Computed values

1. Sr2AgPbCl8 (space group P-1): r2SCAN+rVV10 m_e* at 5° from [1−10] 6.7 m_e, electron effective mass at 12° from c* 22 m_e
2. CaIrTeO6 (space group P-31c): DFT-r2SCAN formation energy from the elements -1.59 eV per atom
3. Rb3Y2InO6 (space group C2/m): DFT-r2SCAN volume per atom 16.6 Å3/atom
4. Pd6Ga2P (space group #189): DFT-r2SCAN occupation n_3p per P atom 3.4, barycentre of the filled part of the P 3p band referenced to the Fermi energy -5.31 eV
5. BaAg2SiTe3Se (space group P1): r2SCAN+rVV10 B/G 2.51, longitudinal sound velocity 2.88 km s⁻¹, transverse speed of sound 1.47 km s⁻¹, mean sound speed 1.65 km s⁻¹, Debye temperature 158 K, glass limit of κ_lat 0.34 W/(m K)
6. Ti6PdSe2 (space group #189): DFT-r2SCAN CIE 1976 lightness 80, CIE a* 2, CIELAB b* 4, CIELAB chroma 5
7. PdSiTe4 (space group Cmc21): r2SCAN+rVV10 plasma frequency ω_p 1.47 eV, rms electron group velocity at E_F 2.79 ×10⁵ m/s, ρ_0 × λ 72.4 ×10⁻¹⁶ Ω m², minimum plasma frequency 1.18 eV, maximum Drude plasma frequency 1.85 eV, resistivity–mean free path product along the best axis 52.5 ×10⁻¹⁶ Ω m²
8. Ca3Hf2ZrN6 (space group #12): DFT-r2SCAN modulus of elasticity in shear 138 GPa, modulus of elasticity 330 GPa, Poisson's ratio (μ) 0.19, crystal density 6.90 g/cm3, inverse volume compressibility 179 GPa, elastic anisotropy (universal index) 0.07
9. In5Al (space group #123): DFT-r2SCAN plasma frequency ω_p 9.35 eV, rms electron group velocity at E_F 13.8 ×10⁵ m/s, ρ_0 × λ 8.18 ×10⁻¹⁶ Ω m², minimum plasma frequency 8.80 eV, maximum Drude plasma frequency 9.61 eV, resistivity–mean free path product along the best axis 7.80 ×10⁻¹⁶ Ω m²
10. Sc4NiPd3 (space group #123): DFT-r2SCAN formation energy from the elements -0.79 eV per atom
11. C8H10N2O3 (space group #9): r2SCAN+rVV10 electron eff. mass (7° off the (100) normal) 2.2 m_e, electron effective mass along [010] 5.9 m_e, electron effective mass at 7° from the c axis 17 m_e
12. Ni19Ge12 (space group #5): DFT-r2SCAN elastic constant C11 277 GPa, elastic constant C12 142 GPa, elastic constant C13 113 GPa, elastic constant C22 277 GPa, elastic constant C23 118 GPa, elastic constant C33 259 GPa
13. Sc3Fe7B2 (space group #166): DFT-r2SCAN electric field gradient V_zz at B -0.71 ×10²¹ V/m², EFG asymmetry (B) 0.00, B quadrupolar coupling magnitude 0.702 MHz, max. NQR freq. (B) 0.351 MHz
14. CaMg5Pt2 (space group Immm): DFT-r2SCAN occupation n_5d per Pt atom 9.5, barycentre of the filled part of the Pt 5d band referenced to the Fermi energy -3.37 eV
15. Pt6AgZn (space group #123): DFT-r2SCAN product of resistivity and electron mean free path along the least favourable axis 8.03 ×10⁻¹⁶ Ω m²
16. Y8Cu7MgO20 (space group #1): DFT-HSE06 calculated smallest direct gap 3.19 eV
17. ScPd2Al (space group P63/mmc): DFT-r2SCAN product of resistivity and electron mean free path along the least favourable axis 15.8 ×10⁻¹⁶ Ω m²
18. La2PdPt3P4 (space group #115): DFT-r2SCAN La 5d partial density of states at the Fermi level per eV per La atom 0.20, La 4f partial density of states at the Fermi level per eV per La atom 0.064, Pd 4d partial density of states at the Fermi level per eV per Pd atom 0.29, Pt 5d partial density of states at the Fermi level per eV per Pt atom 0.20, P 3p partial density of states at the Fermi level per eV per P atom 0.23
19. Y5Ge3C (space group #193): DFT-r2SCAN optical reflectivity R at 450 nm 41 %, optical reflectivity R at 550 nm 45 %, optical reflectivity R at 633 nm 41 %, optical reflectivity R at 650 nm 40 %
20. Sr5Ga2As6 (space group #55): r2SCAN+rVV10 shifted to the HSE06 gap zero-frequency electronic refractive index 3.15, high-frequency relative permittivity 9.94, refractive index at a wavelength of 589 nm 3.74, long-wavelength birefringence 0.228, birefringence at a wavelength of 589 nm 0.439, absorption threshold for vertical transitions at α = 1 μm⁻¹ 1.21 eV
21. Sr4Pt3Au (space group #25): DFT-r2SCAN average Bader volume per Sr atom 19.7 Å^3, average Bader volume per Pt atom 34.5 Å^3, average Bader volume per Au atom 34.0 Å^3
22. Pt2GaSe3 (space group P-3m1): r2SCAN+rVV10 barycentre of the filled part of the Se 4p band referenced to the Fermi energy -4.49 eV
23. Mn6AlSi (space group P4/mmm): DFT-r2SCAN absorptive part ε_2 of the interband dielectric function averaged from 800 to 2500 nm 29
24. LiY2Ir (space group #225): DFT-r2SCAN average Bader volume per Li atom 3.7 Å^3, average Bader volume per Y atom 17.8 Å^3, average Bader volume per Ir atom 44.6 Å^3
25. Mg3PdPt2 (space group #65): DFT-r2SCAN bare Drude plasma energy 6.49 eV, smallest principal Drude plasma energy ħω_p 5.87 eV, lowest plasmon energy ħω_pl 15.53 eV, plasmonic FOM (−Re ε/Im ε) at 633 nm 0.74, fraction of incident sunlight absorbed by an opaque specimen 30 %, T_vis of a 10 nm film 30 %
26. Ca3LaY2Te6 (space group #12): r2SCAN+rVV10 density of states at the Fermi energy including spin-orbit interaction 0.44 per eV per atom
27. Y3Mg3PtCuAg (space group #174): DFT-r2SCAN imaginary part of the dielectric constant due to interband transitions at 0.5 eV 89, imaginary part of the dielectric constant due to interband transitions at 0.75 eV 58, imaginary part of the dielectric constant due to interband transitions at 1 eV 29, imaginary part of the dielectric constant due to interband transitions at 1.25 eV 23, imaginary part of the dielectric constant due to interband transitions at 1.5 eV 23, imaginary part of the dielectric constant due to interband transitions at 2 eV 15
28. ScPd6Au5 (space group #71): DFT-r2SCAN width of the energy range where the principal components of Re ε differ in sign 0.00 eV, absorptive part ε_2 of the interband dielectric function averaged from 800 to 2500 nm 35
29. KTaMoO6 (space group P3): DFT-r2SCAN m_e* in the ab plane 8.7 m_e, electron effective mass along [001] 41 m_e
30. Ca2PdAu3 (space group Pmm2): DFT-r2SCAN formation energy from the elements -0.70 eV per atom
31. Sr7Zr(BO3)6 (space group R-3): DFT-r2SCAN B quadrupolar coupling magnitude 2.60 MHz, max. NQR freq. (B) 1.33 MHz
32. Ra2PoBr2 (space group #164): r2SCAN+rVV10 m_e* in the ab plane 0.24 m_e, electron effective mass along [001] 0.26 m_e